Simulation summary

Formula, Space group, Case, Functional, Remark, Result
InGa₂P₃, Imm2, -, PBEsol, -, transverse speed of sound in a polycrystal 3.176 km/s; elastic Debye temperature 376.7 K
Ba₂CuAu, R3m, -, PBEsol, -, lowest optical phonon at the zone centre (negative if imaginary) 48.89 cm⁻¹; resistivity from phonons at 300 K (in the basal plane) 28.04 μΩ cm; resistivity from phonons at 300 K (along c) 33.15 μΩ cm; electron-phonon coupling constant λ 0.183; electrons' mean free path at 300 K 13.75 nm
ordered MoS₁.₇₅Te₀.₂₅, R3m, -, optB88-vdW, doubtful: it includes the strain energy of another functional's geometry, energy of formation -0.76 eV per atom
SrPdH₄, Immm, -, r2SCAN, -, lattice constant a 4.174 Å; lattice constant b 5.032 Å; lattice constant c 7.056 Å; density 4.439 g/cm³; mean distance to the nearest neighbour 1.807 Å; shortest distance from H to its first shell of neighbours 1.632 Å
Pd₄AuSn, C2/m, -1.5% uniaxial strain along [001], r2SCAN, -, "density of states within about 0.2 eV of the Fermi level 0.386 states/eV per atom; energy relative to the unstrained cell 1.253 meV/atom; uniaxial stress, positive in tension -1.756 GPa"
RbHg₂InSe₄, I222, -, PET-MAD-S 1.6+D3(BJ) (machine-learned potential), without LO-TO splitting, top optical phonon 242 cm⁻¹
HfTiMoPt, P4mm, -, MACE-MPA-0 (machine-learned potential), -, volume 17.0 Å³ per atom
LaMn₂AlGaB, P4mm, -, r2SCAN, doubtful, energy of formation -0.39 eV per atom